A C atom (bonded to 2 H, N and C) of intact adsorbed HNEtMe on pristine Cu(111) (1.14 nm⁻² coverage) was studied in r2SCAN on r2SCAN+rVV10 geometries, where its Bader effective charge of carbon in the ground state equals 0.33 e.

ZnEt2 adsorbed on 4H-SiC(000-1), with one H on each top C atom (not dissociated, surface concentration 1.02E14 cm-2) was studied in r2SCAN+rVV10 (remark: not checked against measurements), where its binding energy to the surface (negative if bound) equals -0.49 eV.

Within HSE06, near-interfacial oxygen vacancy in the Al2O3/In0.5Ga0.5As(110) system (0.3 Å into the amorphous Al2O3 from interface 1, the upper (110) face of In0.5Ga0.5As against Al2O3, at a site bonded to 2 Al + 1 Ga) (remark: one site in one model; the carrier is trapped on other atoms nearby) is found to have an integrated spin density in charge state +1 of 1 μ_B, a shortest Al-Ga internuclear distance across the vacancy with the defect in charge state +1 of 2.55 Å and a Hirshfeld spin moment of the As atom carrying the most spin, charge state +1 of 0.68 μ_B.

Within rev-vdW-DF2, an ordered monolayer of the carboxylic acid C7H5F9O2 (R-COOH → RCOO* + ½ H2, R = 1H,1H,2H,2H-perfluorohexyl) on pristine Ta(110) (1-molecule cell, 3.26 molecules/nm²) (remark: this kind of calculation missed its lab check; such changes were mostly too negative; a carboxylate has bent over, and binds through its carbon too) is found to have a work-function modification Δϕ due to the coating of 0.38 eV.